First-principles data

Within r²SCAN, ThLi₂Rb₂O₄ (space group #12) is found to have a ΔH_f of -2.5 eV per atom.
Within MACE-MPA-0 (machine-learned potential), GaCaSi (space group #47) is found to have a ΔH_f of -0.5 eV per atom.
CaRhO6I (space group P312) was studied in PBEsol, where its ΔH_f equals -1.3 eV per atom.
Al₄InN₂Sb₃ (space group #160) was studied in PBEsol+D3(BJ) (remark: doubtful: it includes the strain energy of another functional's geometry), where its ΔH_f equals 0.0 eV per atom.
Within r²SCAN, MgCa₂AsClI₂ (space group #6) is found to have a ΔH_f of -1.6 eV per atom.
theta-CuAl₂ was studied in r²SCAN, where its ΔH_f equals -0.2 eV per atom. In the lab, it shows a formation enthalpy of -9.75 kcal/mol, or -0.141 eV/atom (298 K).
Within RPA@r2SCAN, CuNi₂W (space group #123) is found to have a ΔH_f of 0.0 eV per atom.
Within optPBE-vdW, Ni₂RuY₃ (space group #123) is found to have a ΔH_f of -0.5 eV per atom.
BiPO₄ (space group #63) was studied in HSE06, where its ΔH_f equals -2.0 eV per atom. Measurements on BiPO4 (monoclinic, P21/c) find a formation enthalpy of -1173 kJ/mol, or -2.026 eV/atom.
Cu₂Cd₂SiGe (space group #187) was studied in vdW-DF-cx, where its ΔH_f equals 0.2 eV per atom.
Within r²SCAN, AlZnSr₄ (space group #123) is found to have a ΔH_f of -0.1 eV per atom.
Al₃RuNb₂ (space group #166) was studied in r²SCAN, where its ΔH_f equals -0.5 eV per atom.
Cu₂ScO₄ (space group #88) was studied in MACE-MPA-0 (machine-learned potential), where its ΔH_f equals -1.7 eV per atom.
Within PET-OMat-S (machine-learned potential), Zn₂SrP₂ (space group #139) is found to have a ΔH_f of -0.6 eV per atom.
HgTlAlSeTe3 (space group P1) was studied in r²SCAN, where its ΔH_f equals -0.4 eV per atom.
Within MS-B86bl, SnGaNi (space group #216) is found to have a ΔH_f of -0.3 eV per atom.